## B-doped wurtzite Al₀.₇₅Sc₀.₂₅N with B on 8.33% of cation sites, (0001) monodomain film, in-plane biaxial strain +1%, a single quasi-random Al₃₂Sc₁₂B₄N₄₈ configuration
r²SCAN+rVV10 results
electronic (clamped-ion) part of the piezoelectric coefficient e33: -0.47 C/m²
e33^int: 3.02 C/m²
clamped-ion elastic stiffness constant c33: 400 GPa